Calculated properties

Crystal	Space group	Case	Functional	Remark	Result
oxygen vacancy near the a-HfO<sub>2</sub>/a-In<sub>3</sub>GaZn<sub>2</sub>O<sub>8</sub> interface	-	1.4 Å into the amorphous HfO2 from interface 2, total charge 0, reaction: the O vacancy + H2 → 2 H on its cations	r2SCAN+rVV10 + transition-state theory with a kT/h prefactor	one path at one site in one model; the H2 is bound to the site; not checked against measurements	log10(k<sub>reverse</sub> [s⁻¹]) at 125 °C, incl. ZPE -3.0; log10(k<sub>reverse</sub> [s⁻¹]) at 400 °C, incl. ZPE 3.7
hydroxylated α-Al2O3(0001), with 15.3 bridging OH per nm²	-	band of the bend of CH bonded to two C and Hf (the 2nd highest in wavenumber of 8 such; one mode per cell) at the reacting site after the step O-H* + Hf(MeCp)2Me(OMe) → O-Hf(MeCp)2(OMe)* + CH4, 1.4 nm² cell	rev-vdW-DF2	not checked against measurements; the product may have lower forms	IR intensity per cell from the dynamic dipole normal to the surface 0.2 km/mol
electron-impact ion-pair formation from gas-phase TeH(CF<sub>3</sub>) producing TeH⁻ and CF<sub>3</sub>⁺	-	-	ωB97M-V//ωB97X-D3(BJ)	not checked against measurements	thermodynamic energy threshold E<sub>thr</sub> at 0 K 9.13 eV
free-standing HfO<sub>2</sub> slab (parent phase: tetragonal P42/nmc, orientation: (112), cation layers: 8)	-	indexed in a 3.6 × 3.6 × 5.2 Å basis, double-sided H<sub>2</sub>O adsorption, 3 per side per 36 Å² cell	r2SCAN+rVV10	not checked against measurements; it may have no barrier to the lower form; only metastable	surface stress f<sub>xx</sub> (x along the 5.04 Å cell edge, tensile > 0) -1.80 N/m; in-plane surface stress normal to the 5.04 Å lattice vector (positive = tensile) 1.05 N/m; absolute shear surface stress along the 5.04 Å lattice vector 0.67 N/m
bare (10-10) face of GaN	-	O atom (bonded to H and C; donating an H bond to N) of intact adsorbed acetic acid, surface coverage 1.01 nm⁻²	HSE06 ΔSCF on r2SCAN+rVV10 geometries	not checked against measurements; at best metastable, as a reacted form is lower	binding-energy shift ΔE<sub>b</sub> of the O 1s photoemission peak, taking O attached to both H and C in gas-phase AcOH as zero -3.76 eV
wurtzite GaN with 8.33% Gd on the cation sublattice	-	(0001) film, -3% biaxial strain, one Ga<sub>44</sub>Gd<sub>4</sub>N<sub>48</sub> SQS, lowest-barrier unconstrained switching path found, 48 f.u.	r2SCAN+rVV10	not checked against measurements	polarisation switching barrier 107.8 meV per formula unit
gas-phase ion-pair formation e⁻ + n-C5H12 → CH3CH2CHCH2CH3⁺ + H⁻ + e⁻	-	parent molecule: pentane	B2GP-PLYP-D3(BJ)//ωB97X-D3(BJ)	not checked against measurements	thermodynamic energy threshold E<sub>thr</sub> at 0 K 10.63 eV
the (21-34) twin boundary in WC-type WC	-	-	r2SCAN meta-GGA	not checked against measurements	γ<sub>GB</sub> 4.12 J/m2; areal excess volume 0.21 Å
4H-SiC	P63mc	interstitial H next to interstitial N, 4H polytype, charge +1, Cs symmetry, local vibrational mode: the 5th highest of 5, in a phonon gap	r2SCAN meta-GGA	its lab check passed, but had no case like this	harm. freq. 653 cm⁻¹; harmonic vibrational frequency with the defect's ¹⁴N replaced by ¹⁵N 651 cm⁻¹; harmonic frequency with ¹³C replacing one ¹²C atom 1.09 Å from the defect's H 645 cm⁻¹
the reaction TaF5* + Si* → TaF4* + SiF* on Si-terminated TaSi2(10-12)	-	-	r2SCAN+rVV10//rev-vdW-DF2	the same calculation in rev-vdW-DF2 missed its lab check	ΔE‡ from the separately adsorbed reactants 0.71 eV
defect-free O site near the all-amorphous interface of HfO<sub>2</sub> on InGa<sub>3</sub>Zn<sub>2</sub>O<sub>8</sub>	-	6.3 Å into the amorphous InGa3Zn2O8 from interface 2, total charge +1, reaction: O-H → H on another O, sought towards the channel's middle	HISS + transition-state theory with a kT/h prefactor	one path at one site in one model; the products have a lower arrangement; not checked against measurements	log10(k<sub>reverse</sub> [s⁻¹]) at 125 °C, incl. ZPE 0.9; log10(k<sub>reverse</sub> [s⁻¹]) at 400 °C, incl. ZPE 6.0
reaction AlH(Me-amd)* → Al(Me-amd)* + H* on Al/Sc-terminated Al3Sc(111)	-	Me-amd: N,N'-dimethylacetamidinate	optB88-vdW//rev-vdW-DF2	the same calculation in rev-vdW-DF2 missed its lab check	energy barrier for the surface reaction from the adsorbed initial state 0.64 eV